Calculated properties

At the MACE-MPA-0 (machine-learned potential) level, ZnTa2O6 (Imm2) shows a G_VRH of 70.65 GPa, a VRH-averaged elastic modulus E of 186.3 GPa, a ν_VRH of 0.319, a vL (polycrystal) of 5.854 km/s, a polycrystalline transverse sound velocity of 3.020 km/s and a θD from the mean sound velocity of 434.2 K.
According to HSE06 hybrid DFT, ScInGaCrO6 (R3) has a G_VRH of 92.37 GPa, a VRH-averaged elastic modulus E of 241.3 GPa, an elastic tensor component C11 of 350.5 GPa, an elastic tensor component C12 of 169.7 GPa, an elastic tensor component C13 of 133.0 GPa and an elastic tensor component C33 of 306.3 GPa.
At the PET-OMat-S (machine-learned potential) level, FeCo8Ni3 (P-31m) shows a G_VRH of 92.54 GPa, a VRH-averaged elastic modulus E of 232.0 GPa, an elastic tensor component C11 of 292.1 GPa, an elastic tensor component C12 of 112.8 GPa, an elastic tensor component C13 of 68.01 GPa and an elastic tensor component C33 of 329.7 GPa.
At the PET-MAD-S 1.6 (machine-learned potential) level, VMo (Pm-3m) shows a G_VRH of 64.37 GPa, a VRH-averaged elastic modulus E of 171.5 GPa, an elastic tensor component C11 of 294.7 GPa, an elastic tensor component C12 of 107.7 GPa, an elastic tensor component C44 of 49.93 GPa and a ν_VRH of 0.332.
At the MACE-MPA-0 (machine-learned potential) level, K4AuCuAsP (Cm) shows a G_VRH of 10.31 GPa, a VRH-averaged elastic modulus E of 26.64 GPa, a highest Gamma-point phonon wavenumber of the calculated cell of 316.0 1/cm, an enthalpy of mixing ΔH_mix from the C2/m end members K4AuCuAs2 and K4AuCuP2 of 3.924 meV/atom, a ν_VRH of 0.292 and a vL (polycrystal) of 3.024 km/s.
According to SevenNet-0 (machine-learned potential), Sc2MoSi2 (P4/mbm) has a G_VRH of 46.27 GPa, a VRH-averaged elastic modulus E of 124.2 GPa, an elastic tensor component C11 of 200.0 GPa, an elastic tensor component C12 of 118.5 GPa, an elastic tensor component C13 of 103.1 GPa and an elastic tensor component C33 of 149.8 GPa.
At the r2SCAN meta-GGA level, CsRbH2Br2Cl2 (C2) shows a G_VRH of 5.35 GPa, a VRH-averaged elastic modulus E of 13.97 GPa, an enthalpy of mixing ΔH_mix from the I422 end members CsRbH2Cl4 and CsRbH2Br4 of -5.139 meV/atom, a ν_VRH of 0.306, a vL (polycrystal) of 2.515 km/s and a polycrystalline transverse sound velocity of 1.330 km/s.
According to PET-OMAD-S (machine-learned potential), CaYRhGa (Amm2) has a G_VRH of 22.20 GPa, a VRH-averaged elastic modulus E of 59.15 GPa, a ν_VRH of 0.332, a vL (polycrystal) of 3.986 km/s, a polycrystalline transverse sound velocity of 1.997 km/s and a θD from the mean sound velocity of 236.2 K.